Computed values

phenacite-type Ge3N4, neutral nitrogen vacancy (V_{N}) (site 1 of 2), supercell of 42 atoms by DFT (PBEsol) => net magnetic moment of the simulation cell (spin only) 0.921 μ_B, maximum local spin moment 0.149 μ_B